At the r²SCAN level, AuNaF4 (P4/mcc, No. 124) shows an E_f of -1.8 eV/atom.

At the r²SCAN level, Tl3BS3 (P2_1/m, No. 11) shows an E_f of -0.5 eV/atom.

At the HSE06 level, CdLiBO3 (P-6, No. 174) shows an E_f of -2.0 eV/atom.

According to r²SCAN+rVV10, HgBi4P2 (C2/m) has an E_f of 0.1 eV/atom.

According to r²SCAN, Ir3Zr5N (I4/mcm, No. 140) has an E_f of -1.0 eV/atom.

At the r²SCAN+U level, YNiF7 (P312) shows an E_f of -2.8 eV/atom.

At the r²SCAN+rVV10 level, hydroromarchite (Sn3O4H2) shows an E_f of -1.3 eV/atom.

At the PBEsol level, Sn2CaN2 (P-3m1, No. 164) shows an E_f of -0.4 eV/atom.